First-principles data

[r²SCAN + SOC] Be4Te3Se (P-4m2), holes: maximum power factor per unit relaxation time (PF/τ) at 300 K = 5.3 ×10¹⁰ W/(m K² s), maximum power factor per unit relaxation time (PF/τ) at 600 K = 16 ×10¹⁰ W/(m K² s), maximum power factor per unit relaxation time (PF/τ) at 900 K = 27 ×10¹⁰ W/(m K² s)